DFT results

compound; space group; theory; result
hexagonal LiBH4; -; diffusion Monte Carlo on cohesion (with LDA's fixed nodes, against r2SCAN); cohesive energy correction ΔE_coh from diffusion quantum Monte Carlo 0.00 eV atom⁻¹
CsAsO3; Pbcm; HSE06; cell volume per atom 23.7 Å³/atom